crystal, symmetry, system, method, remark, surface energy [J/m²]
RhRu4FeTi2B2, P2/m, (100) surface, r2SCAN meta-GGA, -, 2.73
Sc2CdGe2, P4/mbm, (110) surface, r2SCAN meta-GGA, -, 1.22
ZnCu2SiTe2S2, Fmm2, (111) surface, r2SCAN+rVV10, -, 0.46
Cu2RhZr, I4/mmm, (116) surface, r2SCAN+rVV10, -, 2.34
IrRh5Hf4, Cmmm, (010) surface, r2SCAN meta-GGA, -, 1.60
SnCaSe2, P4/mmm, (111) surface, r2SCAN+rVV10, -, 0.56
SrPd2Sb2, P4/nmm, (112) surface, r2SCAN+rVV10, -, 0.86
AgZn2InS4, I-4, (110) surface, r2SCAN meta-GGA, -, 0.80
In5LiO8, F-43m, (100) surface, r2SCAN+rVV10, -, 1.03
Cd2BaO3, Pmmn, (031) surface, r2SCAN meta-GGA, -, 0.84
Co16Si15Bi, Fm-3m, (311) surface, r2SCAN meta-GGA, perhaps lowered by a distortion, 0.83
NaAu2Al2, P4/nmm, (001) surface, r2SCAN meta-GGA, -, 0.74
V2Bi24O41, P222, (011) surface, r2SCAN meta-GGA, -, 0.60
AgPt7, Fm-3m, (331) surface, r2SCAN meta-GGA, -, 1.83
UCa5N5, C2/m, (001) surface, r2SCAN+rVV10, -, 1.04
In3CuSc5, P63/mcm, (10-11) surface, r2SCAN+rVV10, -, 1.46